Calculated properties

1. short-circuited Rh(111)/Hf0.5Zr0.5O2(111)/Rh(111) capacitor with the film in the ferroelectric Pca2_1 phase, 6 cation planes thick, ordered alloy, fcc Rh strained to fit the film, abrupt single-domain model, polarization counted from cubic fluorite, with 1 O removed for each outermost cation at its top interface, at the bottom electrode: r2SCAN+rVV10 (remark: this method missed its lab check; includes any change in the interface's bonding) change in the electron barrier on polarization switching (pointing away from the electrode minus toward it) -0.21 eV, effective screening length -0.030 Å
2. (0001)-oriented wurtzite Al0.67Sc0.33N between shorted (110)-oriented molybdenum electrodes, 8 cation planes thick, ordered alloy with zigzag chains of the rarer cation, bcc Mo strained to fit the film, single domain, with Y in place of all the outermost cations at its top interface, at the top electrode: TASK on r2SCAN+rVV10 geometries (remark: the same calculation in r2SCAN+rVV10 missed its lab check; an interface reacted; carriers spilled into the film in r2SCAN+rVV10, so barriers and fields reflect a pinned band edge, not the interface; includes any change in the interface's bonding) change in the electron barrier on polarization switching (pointing away from the electrode minus toward it) -2.60 eV
3. short-circuited RhAl(001)/Zn0.67Mg0.33O(0001)/RhAl(001) capacitor with a wurtzite film and Al-terminated electrodes, 8 cation layers, ordered alloy with the minority cation in zigzag chains, CsCl-structure RhAl electrodes strained to the film's in-plane lattice, single domain: PBEsol with a finer k-mesh on r2SCAN+rVV10 geometries (remark: the same calculation in r2SCAN+rVV10 missed its lab check; the electrode is strained by up to 5.8%; an interface reacted; a band edge is near the Fermi level in r2SCAN+rVV10, so carriers may spill into the film; includes any change in the interface's bonding) change in the electron barrier on polarization switching (pointing away from the electrode minus toward it) -0.53 eV
4. wurtzite Al0.67Sc0.33N(0001) capacitor with Ru(0001) electrodes under short-circuit boundary conditions, 8 cation planes thick, ordered alloy with zigzag chains of the rarer cation, hcp Ru strained to fit the film, abrupt single-domain model, with 2/3 N added for each outermost cation at its top interface, at the bottom electrode: r2SCAN+rVV10 (remark: this method missed its lab check; includes any change in the interface's bonding) change in the electron barrier on polarization switching (pointing away from the electrode minus toward it) -0.18 eV, effective screening length -0.008 Å
5. a shorted capacitor of wurtzite Ga0.67Sc0.33N (0001) between Si-ended NiSi2(111) electrodes, 8 cation planes thick, ordered alloy with zigzag chains of the rarer cation, fluorite-type NiSi2 strained to fit the film, abrupt single-domain model: PBEsol on r2SCAN+rVV10 geometries (remark: the same calculation in r2SCAN+rVV10 missed its lab check; includes any change in the interface's bonding) change in the electron barrier on polarization switching (pointing away from the electrode minus toward it) 0.08 eV
6. short-circuited CoAl(110)/HfO2(001)/CoAl(110) capacitor with a ferroelectric Pca2_1 film, 8 cation layers thick, CsCl-type CoAl strained to match the film, abrupt interfaces, single domain, polarization referenced to cubic fluorite: RPBE on r2SCAN+rVV10 geometries (remark: the same calculation in r2SCAN+rVV10 missed its lab check; the electrode is strained by up to 7.3%; includes any change in the interface's bonding) change in the electron barrier on polarization switching (pointing away from the electrode minus toward it) -1.21 eV
7. a shorted capacitor of wurtzite AlN (0001) between Cr(111) electrodes, 8 cation planes thick, bcc Cr strained to fit the film, abrupt single-domain model: r2SCAN+rVV10 (remark: this method missed its lab check; an electrode reconstructed; includes any change in the interface's bonding) change in the electron barrier on polarization switching (pointing away from the electrode minus toward it) -0.41 eV, effective screening length -0.013 Å
8. MFM capacitor at 0 V (ferroelectric: Pca21 Hf0.5Zr0.5O2 (001), both electrodes: Si-terminated CoSi2 (001)), 8 cation planes thick, ordered alloy, fluorite-type CoSi2 strained to fit the film, abrupt single-domain model, polarization counted from cubic fluorite, with 1/2 O removed for each outermost cation at its top interface, at the bottom electrode: LDA on r2SCAN+rVV10 geometries (remark: the same calculation in r2SCAN+rVV10 missed its lab check; the electrode is strained by up to 5.1%; includes any change in the interface's bonding) change in the electron barrier on polarization switching (pointing away from the electrode minus toward it) -0.13 eV
9. a shorted capacitor of polar (Pca21) HfO2 (001) between W(110) electrodes, 8 cation planes thick, bcc W strained to fit the film, abrupt single-domain model, polarization counted from cubic fluorite, with 1/2 H added for each outermost cation at its top interface, at the top electrode: PBEsol on r2SCAN+rVV10 geometries (remark: the same calculation in r2SCAN+rVV10 missed its lab check; includes any change in the interface's bonding) change in the electron barrier on polarization switching (pointing away from the electrode minus toward it) -0.18 eV
10. zero-bias MIM junction of FE ZrO2(001) (Pca2_1) with Mo(110) on both sides, 8 cation planes thick, bcc Mo strained to fit the film, abrupt single-domain model, polarization counted from cubic fluorite, with 1 O removed for each outermost cation at its top interface, at the top electrode: TASK on r2SCAN+rVV10 geometries (remark: the same calculation in r2SCAN+rVV10 missed its lab check; includes any change in the interface's bonding) change in the electron barrier on polarization switching (pointing away from the electrode minus toward it) 0.93 eV
11. a shorted capacitor of polar (Pca21) Hf0.5Zr0.5O2 (001) between RuAl(110) electrodes, 10 cation planes thick, ordered alloy, CsCl-type RuAl strained to fit the film, abrupt single-domain model, polarization counted from cubic fluorite: RPBE on r2SCAN+rVV10 geometries (remark: the same calculation in r2SCAN+rVV10 missed its lab check; includes any change in the interface's bonding) change in the electron barrier on polarization switching (pointing away from the electrode minus toward it) -0.06 eV
12. shorted capacitor of polar (Pca21) Hf0.5Zr0.5O2 (001) on Ti-ended TiN(111) and under Nb-ended NbN(111), 8 cation planes thick, ordered alloy, rock-salt TiN and rock-salt NbN strained to fit the film, abrupt single-domain model, polarization counted from cubic fluorite, at the bottom electrode: PBEsol on r2SCAN+rVV10 geometries (remark: the same calculation in r2SCAN+rVV10 missed its lab check; an electrode reconstructed; a band edge may be pinned at the Fermi level; electrons in the film probably pin an interface's barrier; includes any change in the interface's bonding) change in the electron barrier on polarization switching (pointing away from the electrode minus toward it) 0.39 eV